With hybrid DFT (HSE06), we obtain for bismuth incorporated on the titanium sublattice (Bi(Ti)) in B11 TiAg (1/16 substitution) a substitution energy of 0.87 eV. With hybrid DFT (HSE06), we obtain for Sc₂Rh₄ZnIn in C2/m a calculated band gap of 0.00 eV. With DFT (r2SCAN), we obtain for the (10-10) facet of FeCo₃Ni₈ in P-31m (t_film = 11.0 Å) a work function of 4.35 eV. With OFR2, we obtain for Pd₃Cu₂In in Cmmm a density of states within about 0.4 eV of the Fermi level of 0.294 states/eV per atom. Calculations on WSnF₅ in C2/c with DFT (LDA) yield a shear modulus (Hill average) of 23.23 GPa, a Young's modulus (Hill average) of 60.02 GPa, a Poisson's ratio (Hill average) of 0.292, a longitudinal speed of sound in a polycrystal of 3.400 km/s, a transverse speed of sound in a polycrystal of 1.844 km/s and an elastic Debye temperature of 255.4 K. With HSE03, we obtain for the (001) facet of V₃Ru in Cmcm (t_film = 4.2 Å) (remark: doubtful: it includes the strain energy of another functional's geometry) a surface energy of 3.06 J/m2. Calculations on In₄Au₈Bi₃Sb in Fmm2 with PET-OMat-S (machine-learned potential) yield a volume of 24.7 Å³/atom. With rev-vdW-DF2, we obtain for SnAsS in P-1 a volume of 27.0 Å³/atom.